Computed values

With r2SCAN, we obtain for AgAuCd<sub>2</sub> [No. 225] a crystal density of 11.73 g/cm3, an energy above the convex hull of competing phases of 6 meV atom⁻¹ and a DOS(E<sub>F</sub>) of 0.24 per eV per atom. Calculations on Cd<sub>4</sub>BeTe<sub>5</sub> [No. 82] (temperature: 900, bands: hse06, doping: 19) with r2SCAN's bands fitted to HSE06's (with spin-orbit coupling) yield a band gap (+) or band overlap (−) of the band structure used, in HSE06 with SOC of 1.68 eV. Calculations on Zr3SiN [Cmcm] with r2SCAN yield a shear elastic modulus of 103 GPa and a Young's modulus (Y) of 258 GPa. With r2SCAN, we obtain for lanthanum pentaphosphide [No. 11] a cell volume per atom of 21.8 Å³ per atom. With r2SCAN, we obtain for fluorite-type cobalt disilicide a theoretical E<sub>g</sub> of 0.00 eV. With r2SCAN+U, we obtain for cupric molybdate-III a theoretical minimum direct energy gap of 2.03 eV. Calculations on YRhIn<sub>5</sub> [No. 123] with r2SCAN yield a bulk modulus of 79 GPa. With HSE06, we obtain for NaLa<sub>5</sub>Te<sub>8</sub> [No. 82] a theoretical E<sub>g</sub> of 1.75 eV. With r2SCAN, we obtain for Rb<sub>2</sub>LaNb<sub>2</sub>O<sub>7</sub> [No. 63] a resistivity × mean free path (ρλ) of 49.3 10⁻¹⁶ Ω m², a ρλ figure of merit along the optimum axis of 32.1 10⁻¹⁶ Ω m² and a current spin polarization (I<sub>maj</sub> − I<sub>min</sub>)/(I<sub>maj</sub> + I<sub>min</sub>) of 0.00 %. Calculations on Ti3ZnB4 [P-6m2] with r2SCAN, from the Fermi surface yield a mean free-carrier plasma frequency ω<sub>pl</sub> of 3.93 eV. With r2SCAN0, of the electrons alone, at long wavelengths, we obtain for Y<sub>3</sub>GaO<sub>6</sub> [No. 36] a n<sub>max</sub> − n<sub>min</sub> of 0.034 and a refractive index of 1.872. Calculations on barium nickel tetrafluoride [No. 36] with r2SCAN+U (remark: without scattering by spins) yield a κ<sub>ph</sub>,a (300 K, r2SCAN+U BTE) of 1.95 W/m·K, a lattice contribution to the thermal conductivity along b at room temperature (Peierls–Boltzmann equation, r2SCAN with a Hubbard U correction) of 1.16 W/m·K, a r²SCAN+U Boltzmann transport lattice thermal conductivity κ<sub>lat</sub> along [001] at room temperature of 1.60 W/m·K, a largest principal value of the r2SCAN+U BTE lattice thermal conductivity tensor at room temperature of 1.95 W/m·K and an average lattice thermal conductivity of the isotopically pure crystal at room temperature (BTE, r2SCAN+U) of 1.57 W/m·K. Calculations on Ba<sub>3</sub>Lu<sub>2</sub>O<sub>5</sub>Te [No. 123] with r2SCAN yield a cell volume per atom of 20.4 Å³ per atom. With r2SCAN, we obtain for CdNpO<sub>4</sub> [No. 12] a cell volume per atom of 12.6 Å³ per atom. With HSE06, we obtain for LaBiO<sub>3</sub> [No. 161] a theoretical E<sub>g</sub> of 4.48 eV. Calculations on InAsS4 [P2/m] with HSE06 yield a theoretical E<sub>g</sub> of 0.11 eV. Calculations on Sc8InS4 [I4/m] with r2SCAN, from the optical spectrum yield a plasma frequency of the Drude term of 1.99 eV. Calculations on the (10-11) surface of Ti6Ga2C [P-3m1] with r2SCAN yield a surface energy per unit area of 2.08 J/m^2. Calculations on Ca<sub>2</sub>MnZn<sub>2</sub>As<sub>2</sub>O<sub>2</sub> [No. 139] with r2SCAN (remark: the magnetic order is undecided) yield a largest local moment of 3.85 μ_B, a magnetization of 0.00 T, a Fermi-level spin polarization magnitude of 0.00 % and an energy of the lowest non-ferromagnetic order relative to the ferromagnetic state of -8 meV per magnetic atom. Calculations on CaV<sub>3</sub>O<sub>8</sub> [No. 11] with r2SCAN+U yield a lowest optical phonon frequency of 49 cm^-1. Calculations on zinc blende aluminium antimonide (temperature: 300) with HSE06 yield a κ<sub>L</sub> along c at room temperature (HSE06, phonon BTE) of 60.57 W/m·K. In experiments on it, the thermal conductivity is 57 W/(m K) (zincblende, 298 K). Calculations on As4Te3 [R-3m] with Meep, on r2SCAN+rVV10 yield a wire-grid polarizer extinction ratio at 193 nm of 9.3 dB and a transmission of the wire grid at 193 nm of 22 %. With r2SCAN, we obtain for spinel CdRh<sub>2</sub>O<sub>4</sub> a κ<sub>lat</sub> along the a axis at room temperature from the phonon Boltzmann equation in r2SCAN of 25.14 W/m·K, a κ<sub>ph</sub>(300 K) parallel to b from the Peierls–Boltzmann equation at the r²SCAN level of 25.14 W/m·K, a lattice contribution to the c-axis thermal conductivity at room temperature from Boltzmann transport theory at the r2SCAN level of 25.14 W/m·K, a phonon mean free path at 50% cumulative lattice thermal conductivity at room temperature (BTE, r2SCAN) of 117.6 nm, a r2SCAN-BTE orientationally averaged lattice thermal conductivity at room temperature in the isotopically pure limit of 25.45 W/m·K and a Γ<sub>4ph</sub>/Γ<sub>total</sub> of heat-carrying phonons at room temperature (r2SCAN, BTE) of 4.4 %. Calculations on FeZrF<sub>6</sub> [No. 148] with HSE06 yield a theoretical minimum direct energy gap of 3.85 eV and a theoretical band gap in the presence of spin-orbit coupling of 3.84 eV. With HSE06, we obtain for K<sub>2</sub>SnAs<sub>2</sub>S<sub>6</sub> [No. 147] a smallest HSE06 direct gap between the first and second conduction bands near the band edge (up to 5 eV) of 1.56 eV and a HSE06 max(⟨m<sub>e</sub>*⟩, ⟨m<sub>h</sub>*⟩) of 2.236 m_e. Calculations on the (012) surface of CaBiO3 [P21/c] with r2SCAN+rVV10 yield a surface energy per unit area of 0.98 J/m^2. Calculations on TbDy2Ru [Pnma] with r2SCAN yield a crystal density of 9.22 g/cm3, an energy above the convex hull of competing phases of -1 meV atom⁻¹ and a DOS(E<sub>F</sub>) of 0.61 per eV per atom. Calculations on CuPt-ordered Ga<sub>0.5</sub>Al<sub>0.5</sub>As with HSE06 yield a Δn at 248 nm (HSE06 bands) of 0.190 and a 248 nm refractive index calculated with the HSE06 hybrid functional of 3.93. Calculations on Bi<sub>4</sub>ZnO<sub>9</sub> [No. 13] with r2SCAN yield a lattice contribution to the thermal conductivity at room temperature, maximized over direction (Boltzmann equation, r2SCAN functional) of 1.76 W/m·K. With r2SCAN, we obtain for AgV2O6 [P-1] a lowest optical phonon frequency of 116 cm^-1. With r2SCAN, we obtain for Mo<sub>2</sub>MnB<sub>2</sub> [No. 127] a crystal density of 8.36 g/cm3, an energy above the convex hull of competing phases of -64 meV atom⁻¹, an E<sub>coh</sub> per atom of 5.86 eV per atom and a DOS(E<sub>F</sub>) of 0.33 per eV per atom. Calculations on β-silver aluminium oxide with r2SCAN yield a theoretical minimum direct energy gap of 1.49 eV.